Calculated properties

Compound; Case; Method; Remark; Ground-state q_Bader(Si) [e]; Q_Bader of Si (final state, incl. core-hole charge) [e]
amorphous SiO2 with 4.1 OH per nm²; "surface Si atom (bonded to 3 O, and to C of the adsorbate; 0.9 Å below the adsorbate-free surface's top heavy atom) beside reacted AlMe3 (split into C2H6Al (on O) and CH3 (on Si)), coverage 0.69 per nm²"; r²SCAN on r²SCAN+rVV10 geometries; "one small patch, and a learned potential made the glass; the surface is metastable, as it has a lower form; other products may be lower"; 3.10; 2.95